ordered CdSe0.75S0.25 (space group Pmn21, orthorhombic), Se(Cd) defect, site 2a at 0 0.83 0.48
functional: HSE06
trap level Et − Ev (+/2+): 0.23 eV
trap depth Ec − Et (+/2+): 1.49 eV
trap level Et − Ev (0/+): 0.52 eV
trap depth Ec − Et (0/+): 1.21 eV

Sr3RuO6 (space group R-3), (21-34) surface, ending in Sr over SrO6, Sr and 2 Ru
functional: r2SCAN
shift of the outer Sr atoms toward the vacuum, relative to the slab midplane: -0.30 angstrom